Task: estimate the r2SCAN meta-GGA result for Ca₄Ni₆WO₁₆ (Fmm2).
Answer: magnetic moment 0.00 μB/atom

Q: What does GGA-PBEsol give for Mn3SnC (Pm-3m) (+1.2% biaxial strain in the (111) plane)?
A: The magnetic moment is 0.62 μB/atom.
In experiments on unstrained Mn3SnC (perovskite, Pm-3m), the saturation moment per atom is 0.42 μB (ferromagnetic, per Mn atom).

Task: estimate the DFT-LDA result for VAsBr (P3m1) (+2% uniaxial strain along [1-100]).
Answer: magnetic moment 0.14 μB/atom

Q: What does HSE06 hybrid DFT give for KCrF3 (I4/mcm)?
A: The magnetic moment is 0.80 μB/atom.